bare Cu(100), surface Cu atom (bonded to 8 Cu, and to Si of the adsorbate; 0.1 Å above the adsorbate-free surface's top heavy atom; one of 2 alike) beside the adsorbed product of the step SiMe3(NMe2) → SiMe3* + NMe2*, coverage 0.99 per nm²; PBEsol ΔSCF on r2SCAN+rVV10 geometries (remark: its lab check passed, but had no case like this; the product may have lower forms); Cu 2p3/2 binding energy (referenced to the Fermi level, calibrated to one measured line): 932.69 eV; binding energy offset of the copper 2p3/2 photoemission peak from the substrate's own peak: -0.12 eV